Simulation summary

Task: estimate the r2SCAN-D4/SMD//B3LYP-D4 result for hydrolysis of the In–N bond in the InN cluster model InF2(H2O)-NHIn(OH)2(H2O) by H2O in aqueous solution (+3 explicit H2O, pure H2O, hydrolysis) (remark: this method missed its lab check; the change with temperature is unreliable; the metal has fewer neighbors than in many solids, so may react far more easily than its film; the metal may hold too few waters; ωB97M-V's barriers on metals are below measured ones; forms with a further bridge, which can be much lower, were left out).
Answer: log10 of the pseudo-first-order Eyring rate constant per bond in s⁻¹ at 80 °C in pure water 3.4 and log10 of the pseudo-first-order Eyring rate constant per bond in s⁻¹ at 160 °C in pure water 5.0